Simulation summary

Task: estimate the PBEsol result for S diffusion along the fcc Cu Σ3[1-10](111) STGB (remark: the same calculation in r2SCAN missed its lab check).
Answer: total activation energy for diffusion along [1-10] 1.61 eV, total activation energy for diffusion along [11-2] 1.61 eV, activation energy difference relative to bulk diffusion, along the easiest direction 0.00 eV and Q<sub>gb</sub> − Q<sub>v</sub> + E<sub>seg</sub> (minimum over directions, E<sub>seg</sub> < 0 for segregation) -0.01 eV